{"compound": "Co2PtNi", "space_group": "Cmmm", "system": "-2.25% uniaxial strain along [001]", "method": "DFT (PBEsol)", "electronic DOS in a window of about ±0.2 eV centered on the Fermi energy [states/eV per atom]": 1.065, "average Fermi velocity [10⁵ m/s]": 3.301, "spin polarisation of the electronic states near the Fermi level [%]": -65.01, "maximum site-projected spin moment [Bohr magnetons]": 1.679, "energy relative to the unstrained structure [meV/atom]": 7.757, "uniaxial stress (tension positive) [GPa]": -9.857}
{"compound": "CoPd₃", "space_group": "P4/mmm", "system": "at 4 GPa", "lab value": "CoPd3 (phase not stated) at ambient pressure: ordered moment 2 μB (for Co, neutron diffraction)", "method": "DFT (PBEsol)", "electronic DOS in a window of about ±0.2 eV centered on the Fermi energy [states/eV per atom]": 1.572, "average Fermi velocity [10⁵ m/s]": 2.044, "spin polarisation of the electronic states near the Fermi level [%]": -56.29, "maximum site-projected spin moment [Bohr magnetons]": 2.027}
{"compound": "hcp Fe", "space_group": "P6₃/mmc", "lab value": "Fe (Im-3m): Young's modulus 210 GPa (99% Fe); Fe (bcc, Im-3m): shear modulus 81.6 GPa", "method": "DFT (PBE)", "electronic DOS in a window of about ±0.2 eV centered on the Fermi energy [states/eV per atom]": 1.271, "average Fermi velocity [10⁵ m/s]": 3.490, "GH [GPa]": 182.4, "E_VRH [GPa]": 452.3, "structural energy difference ΔE relative to the bcc phase [meV/atom]": 91.34}
{"compound": "Sr₂In₂AlPb", "space_group": "P3m1", "system": "+3.6% uniaxial strain along [1-100], other dimensions held", "method": "DFT (PBE)", "electronic DOS in a window of about ±0.2 eV centered on the Fermi energy [states/eV per atom]": 0.571, "energy relative to the unstrained structure [meV/atom]": 5.844, "uniaxial stress (tension positive) [GPa]": 1.827}
{"compound": "TiMoS₄", "space_group": "P-6m2", "method": "DFT (PBEsol)", "remark": "doubtful", "electronic DOS in a window of about ±0.2 eV centered on the Fermi energy [states/eV per atom]": 0.192}
{"compound": "NiFe", "space_group": "C2/m", "lab value": "Fe0.5Ni0.5 (alloy, Fm-3m): ordered moment 2.54 μB (single crystal, for Fe, 300 K, disordered, neutron scattering)", "method": "DFT (PBEsol)", "electronic DOS in a window of about ±0.2 eV centered on the Fermi energy [states/eV per atom]": 0.865, "average Fermi velocity [10⁵ m/s]": 3.000, "spin polarisation of the electronic states near the Fermi level [%]": -56.85, "maximum site-projected spin moment [Bohr magnetons]": 2.526}
{"compound": "RhAl₃", "space_group": "P-6m2", "method": "r2SCAN meta-GGA", "electronic DOS in a window of about ±0.2 eV centered on the Fermi energy [states/eV per atom]": 0.459, "average Fermi velocity [10⁵ m/s]": 5.434}
{"compound": "rock-salt CdTe", "lab value": "CdTe (F-43m): shear modulus 14.2 GPa, Young's modulus 38.1 GPa (literature aggregate value)", "method": "DFT (PBE)", "electronic DOS in a window of about ±0.2 eV centered on the Fermi energy [states/eV per atom]": 0.441, "average Fermi velocity [10⁵ m/s]": 5.387, "GH [GPa]": 18.83, "E_VRH [GPa]": 49.89, "elastic stiffness c11 [GPa]": 82.66, "elastic stiffness c12 [GPa]": 29.86}
{"compound": "CuFeI4", "space_group": "Cm", "system": "-4.5% biaxial strain in the (001) plane", "method": "DFT (PBE)", "electronic DOS in a window of about ±0.2 eV centered on the Fermi energy [states/eV per atom]": 1.000, "spin polarisation of the electronic states near the Fermi level [%]": -32.67, "maximum site-projected spin moment [Bohr magnetons]": 3.403}
{"compound": "Fe₂Co₂PdNi₃", "space_group": "Pmm2", "system": "+2% biaxial strain in the (001) plane", "method": "DFT (PBE)", "electronic DOS in a window of about ±0.2 eV centered on the Fermi energy [states/eV per atom]": 0.732, "spin polarisation of the electronic states near the Fermi level [%]": -58.96, "maximum site-projected spin moment [Bohr magnetons]": 2.956}
{"compound": "LaAu3InAl", "space_group": "P2/m", "method": "DFT (PBE)", "electronic DOS in a window of about ±0.2 eV centered on the Fermi energy [states/eV per atom]": 0.458}
{"compound": "Ti₂Ni₂GeSi₃", "space_group": "Pm", "system": "+1% biaxial strain in the (001) plane", "method": "DFT (PBE)", "electronic DOS in a window of about ±0.2 eV centered on the Fermi energy [states/eV per atom]": 0.639, "energy relative to the unstrained structure [meV/atom]": 1.694, "direction-averaged in-plane stress σip (positive for tension) [GPa]": 1.902}